First-principles data

Calculations on LaBiIn2O6 (P-6m2) with r2SCAN yield a mean electron mass of 0.51 electron masses.
Calculations on LuCu3P2 (P-3m1) with r2SCAN-L yield a density of states within about 0.2 eV of the Fermi level of 0.064 states/eV per atom.
Calculations on SnNbHf₂S₈ (P2/m) (uniaxially strained by +2% along [001], zero transverse strain) with r2SCAN yield a density of states within about 0.4 eV of the Fermi level of 0.267 states/eV per atom.
Calculations on AlPtFe₂C (P4/mmm) with HSE06 yield a density of states within about 0.2 eV of the Fermi level of 0.287 states/eV per atom, a spin polarisation near the Fermi level of -55.63 % and a largest spin moment on one atom of 2.738 μB.
With CAM-B3LYP, we obtain for In₇Te₁₀ (R32) (external pressure of 3 GPa) a computed smallest direct gap of 4.335 eV.
Calculations on ordered Hf₀.₅Ti₀.₅Rh₃ (P4/mmm) (under biaxial strain of +2.4% in the (001) plane) with r2SCAN+SOC yield a density of states within about 0.2 eV of the Fermi level of 0.912 states/eV per atom.
With r2SCAN+D3(BJ), we obtain for SiCl₃ (R-3) (external pressure of 0.5 GPa) a median energy of the optical transitions of 10.17 eV.
Calculations on C₂Cl₄N₃P (Cmcm) (external pressure of 1.5 GPa) with evGW0@r2SCAN yield a computed band gap of 6.36 eV.